First-principles data

single W vacancy in suspended monolayer 2H-WS2 subjected to 2% equibiaxial tension
functional: dielectric-dependent range-separated hybrid r2SCAN
remark: a charge is only barely stable
favoured charge state q for EF in the middle of the gap: 0.00 e
highest stable charge state: 1 e
lowest thermodynamically stable charge state: -2 e

CO at an selenium site in freestanding monolayer 2H-WSe2
functional: rev-vdW-DF2
favoured charge state q for EF in the middle of the gap: 0.00 e